DFT results

Crystal; Case; Functional; Quadrupole coupling eQVzz/h of ²⁷Al [MHz]; Net spin on the atom (in its Voronoi cell) [electrons]
α-Al2O3; pair made of substitutional hafnium on the aluminum site and a vacant aluminum site, charge 0, spin 1, about C1 symmetry, nucleus: Al with 6 O at 1.82 to 1.98 Å, 1.93 Å from the atom with the most spin, mean of 2 alike; DD-PBE0 on HSE06 geometries; 3.26; -0.007
w-AlN; pair made of the nitrogen self-interstitial and the nitrogen self-interstitial, charge -1, spin 1/2, about C1 symmetry, nucleus: Al with 4 N at 1.82 to 1.90 Å, 4.18 Å from the atom with the most spin; PBEsol on HSE06 geometries; -5.05; 0.007